Computed values

According to PBEsol, Ca2Cu3AlGe4 (P-4m2) has an electronic density of states near the Fermi level (within about 0.2 eV) of 0.258 states/eV per atom.
According to TM, LiO (F-43m) has an electronic density of states near the Fermi level (within about 0.2 eV) of 1.841 states/eV per atom, a mean Fermi velocity ⟨v_F⟩ of 1.679 10⁵ m/s and an E − E(P63/mmc) of 767.3 meV per atom.
At the vdW-DF level, hexagonal WAu5 (P-62m, #189) shows an electronic density of states near the Fermi level (within about 0.2 eV) of 0.677 states/eV per atom.
According to HSE06, orthorhombic CoPt2AgAl4 (Pmmm, #47) (remark: doubtful: it relaxed to a cell whose proportions differ from the given one's by over 8%) has an electronic density of states near the Fermi level (within about 0.2 eV) of 0.221 states/eV per atom, a near-E_F spin polarization of -7.39 % and a maximum local spin moment of 1.680 Bohr magnetons.
According to SOGGA, tetragonal ZrVCu2Ga4 (P4mm, #99) has an electronic density of states near the Fermi level (within about 0.2 eV) of 0.553 states/eV per atom.
According to AM05, hexagonal InPbSb (P6_3mc, #186) has an electronic density of states near the Fermi level (within about 0.2 eV) of 0.403 states/eV per atom.
When unstrained Co2MnGa (L21, Fm-3m) is measured, the ordered moment is 3 μB (for Mn). At the WC level, full-Heusler Co2MnGa ((001) biaxial strain, ε_∥ = +3.6%, ε_⊥ = 0) shows an electronic density of states near the Fermi level (within about 0.2 eV) of 0.673 states/eV per atom, a mean Fermi velocity ⟨v_F⟩ of 1.834 10⁵ m/s, a near-E_F spin polarization of 60.45 % and a maximum local spin moment of 2.717 Bohr magnetons.
At the r2SCAN level, tetragonal Au2CuBi (P4/mmm, #123) shows an electronic density of states near the Fermi level (within about 0.2 eV) of 0.274 states/eV per atom and a mean Fermi velocity ⟨v_F⟩ of 8.925 10⁵ m/s.